DFT results

[r2SCAN+rVV10] isolated NH3 molecule on free-standing 1L h-BN with an 16-atom pyrene-type pore whose 10 rim atoms are each bonded to one H, relaxed defect not equivalent on both faces, the upper face chosen by convention: ΔE_ZPE from the free gas to the transition state for permeation = 0.032 eV